MS2 run on intermetallic Y2AuPd [Fm-3m] finished: density of states within about 0.2 eV of the Fermi energy = 0.669 states/eV per atom, mean Fermi velocity ⟨vF⟩ = 5.870 10⁵ m/s
r2SCAN run on intermetallic Ba2Ni [R-3m] finished: a-axis lattice constant = 4.490 Å, unit-cell parameter c = 22.21 Å, density ρ = 4.283 g/cm³, mean NN distance = 3.077 Å, mean interatomic distance between nickel and its 6 nearest neighbouring atoms = 3.077 Å
HSE06 run on intermetallic BaZn [R-3m] (remark: doubtful: it includes the strain energy of another functional's geometry) finished: relative energy E_rel vs. the CsCl-type polymorph = -34.74 meV per atom
GW (G₀W₀@PBEsol) run on magnesium cyanamide [R-3m], (0001)-plane biaxial strain: +2% finished: calculated min. direct gap = 6.393 eV
r2SCAN run on K6OSI2 [Fm-3m] finished: calculated Eg = 1.82 eV
r2SCAN+D3(BJ) run on SrLa2Te2F4 [I4/mmm] finished: atomic volume = 21.0 A^3/atom
HSE06 run on Ga4NP2As [I-42m], +3.6% shear strain between [110] and [001] finished: mean NN distance = 2.136 Å, d_min(N–first shell) = 1.986 Å, longest N bond length in the first coordination shell = 2.012 Å
optB88-vdW run on barium hexafluoronickelate(IV) [R-3m], -1% [1-100] uniaxial strain finished: strain energy Es = 0.438 meV per atom, uniaxial normal stress (compression negative) = -0.994 GPa